- IrRh6In (No. 123): hybrid DFT (HSE06) calculated Eg 0.00 eV
- Co2Cu5Al (No. 166): MACE-MPA-0 (machine-learned potential) B0 140 GPa
- Mg2TiO4 (No. 139): hybrid DFT (HSE06) volume 11.0 Å^3/atom
- RbPH (P1), on the lattice of CsPH: PBEsol+D3 calculated minimum direct energy gap 1.668 eV